Within r2SCAN+rVV10, BaAg2GeTeS3 in P1 is found to have an average QTAIM atomic volume of Ag of 21.5 Å^3, an average QTAIM atomic volume of Ba of 26.9 Å^3, an average QTAIM atomic volume of Ge of 14.0 Å^3, an average QTAIM atomic volume of Te of 36.5 Å^3 and an average QTAIM atomic volume of S of 27.5 Å^3.

Within r2SCAN, intermetallic Ag7Zn5In in #44 is found to have an average QTAIM atomic volume of Ag of 18.3 Å^3, an average QTAIM atomic volume of Zn of 13.6 Å^3 and an average QTAIM atomic volume of In of 22.3 Å^3.

strontium niobium oxide (SrNb4O8) in #8 was studied in r2SCAN, where its average QTAIM atomic volume of Sr equals 15.3 Å^3, its average QTAIM atomic volume of Nb equals 12.1 Å^3 and its average QTAIM atomic volume of O equals 12.6 Å^3.

La3Ir2 in R-3c was studied in r2SCAN, where its average QTAIM atomic volume of La equals 26.9 Å^3 and its average QTAIM atomic volume of Ir equals 34.6 Å^3.

Within r2SCAN+U, actinium scandium neptunium oxide (AcScNpO6) in #163 is found to have an average QTAIM atomic volume of Sc of 8.5 Å^3, an average QTAIM atomic volume of Ac of 23.1 Å^3, an average QTAIM atomic volume of Np of 14.1 Å^3 and an average QTAIM atomic volume of O of 16.0 Å^3.

rubidium zinc manganese chloride (RbZn2MnCl8) in #2 was studied in r2SCAN+U+rVV10, where its average QTAIM atomic volume of Rb equals 28.7 Å^3, its average QTAIM atomic volume of Zn equals 12.4 Å^3, its average QTAIM atomic volume of Mn equals 9.6 Å^3 and its average QTAIM atomic volume of Cl equals 28.6 Å^3.

Within r2SCAN, intermetallic Y4CuGa3 in #123 is found to have an average QTAIM atomic volume of Y of 17.1 Å^3, an average QTAIM atomic volume of Cu of 24.4 Å^3 and an average QTAIM atomic volume of Ga of 28.6 Å^3.

intermetallic ZrNb2Ga in #63 was studied in r2SCAN, where its average QTAIM atomic volume of Zr equals 16.6 Å^3, its average QTAIM atomic volume of Nb equals 17.9 Å^3 and its average QTAIM atomic volume of Ga equals 22.3 Å^3.

Within r2SCAN+rVV10, intermetallic CuAuBi in #164 is found to have an average QTAIM atomic volume of Cu of 11.8 Å^3, an average QTAIM atomic volume of Au of 21.6 Å^3 and an average QTAIM atomic volume of Bi of 28.5 Å^3.

Within r2SCAN, intermetallic ScZrAu2Ga2 in #187 is found to have an average QTAIM atomic volume of Sc of 11.2 Å^3, an average QTAIM atomic volume of Zr of 15.0 Å^3, an average QTAIM atomic volume of Au of 25.1 Å^3 and an average QTAIM atomic volume of Ga of 16.9 Å^3.

Within r2SCAN, intermetallic TiTa2Rh3 in #65 is found to have an average QTAIM atomic volume of Ti of 9.3 Å^3, an average QTAIM atomic volume of Ta of 14.1 Å^3 and an average QTAIM atomic volume of Rh of 18.2 Å^3.

cesium cerium fluoride (CsCeF5) in #14 was studied in r2SCAN, where its average QTAIM atomic volume of Cs equals 34.2 Å^3, its average QTAIM atomic volume of Ce equals 14.3 Å^3 and its average QTAIM atomic volume of F equals 14.5 Å^3.